Simulation summary

DFT-r2SCAN gives an O atom (bonded to 1 Ga and 2 Zn; to 2 Ga and 2 Zn without the defect; 3.25 Å from the defect) at an O vacancy (charge 0; the missing O was bonded to 1 In, 1 Ga and 1 Zn; nearest metals Zn at 1.3 Å, Ga at 2.0 Å, In at 2.4 Å, Ga at 3.2 Å and Ga at 3.5 Å) in amorphous InGaZnO4 cooled from the melt at 270 K/ps (remark: such values missed their lab check; a learned potential made the glass) a ¹⁷O C_Q of 4.99 MHz and a quadrupole asymmetry parameter η of 0.72.